a-Al2O3 (7.2 OH/nm²), Mo atom (in C8H25MoN4; bonded to 4 N, and to O of the surface) of reacted Mo(NMe2)4 (turned into C8H25MoN4 (with H from the slab, on O)), adsorption density 0.90 nm⁻² by r²SCAN+rVV10 (remark: one small patch, and a learned potential made the glass; the surface is metastable, as it has a lower form; other products may be lower) -> shortest Mo-N bond distance 1.92 angstrom, longest Mo–N bond length 2.25 angstrom, bond length between adsorbate Mo and surface O 2.16 angstrom, height along the surface normal, measured from the adsorbate-free slab's topmost heavy atom 1.2 angstrom